DFT results

a-InGaZnO4 at a low density of 5.24 g/cm³, Zn atom (bonded to 4 O at 1.92 to 2.09 Å), defect-free, quenched sample 4 by HSE06 on r²SCAN geometries (remark: such values missed their lab check; a learned potential made the glass) => C_Q(⁶⁷Zn) 19.5 MHz